{"compound": "tetragonal MgBe₂HgTe₄", "space_group": "P4̄2m", "method": "MACE-MPA-0 (machine-learned potential)", "remark": "doubtful: the cell and its end members may not have kept one structure", "enthalpy of mixing ΔH_mix from the P4̄3m end members Be₃HgTe₄ and Mg₃HgTe₄ [meV atom⁻¹]": 21.78}